Q: What does r²SCAN give for an Al interstitial defect in thortveitite-type Sc2Ge2O7 (remark: with one Ge atom pushed out of its site, with the framework broken)?
A: The binding energy of one added Al atom is 0.05 eV.

Q: What does r²SCAN give for an Al interstitial defect in orthorhombic Zr3GaC (space group Cmcm, No. 63) (remark: with one Ga atom pushed out of its site, with the framework broken)?
A: The binding energy of one added Al atom is -2.72 eV.

Task: estimate the r²SCAN result for an Al interstitial defect in orthorhombic ordered TiGe0.5Si1.5 (space group Pmmn, No. 59).
Answer: binding energy of one added Al atom -3.92 eV, voltage for one added Al atom -1.31 V, volume that one added Al atom takes up 24.9 Å³ and change of the cell's net moment with one Al atom added 0.00 μB

Q: What does r²SCAN give for an Al interstitial defect in monoclinic TiTa2C2 (space group C2/c, No. 15)?
A: The binding energy of one added Al atom is -3.66 eV, the voltage for one added Al atom is -1.22 V, the volume that one added Al atom takes up is 15.7 Å³ and the change of the cell's net moment with one Al atom added is 0.00 μB.